First-principles data

- AlN(0001) surface with three F atoms per four surface Al atoms, surface Al atom (bonded to 3 N and F; 1.8 Å below the adsorbate-free surface's top heavy atom) beside reacted SiH2Cl2 (split into ClH2Si (on Al and F) and Cl (on Al)), adsorbed at a surface density of 1.00 × 10¹⁴ per cm²: PBEsol ΔSCF on r2SCAN+rVV10 geometries (remark: its lab check passed, but had no case like this; the slab has an unscreened polarization field; the slab's own field lowers the top's lines by roughly 0.55 eV against the substrate's; other products may be lower) ΔE$_B$(Al 2p3/2) relative to the substrate line 0.81 eV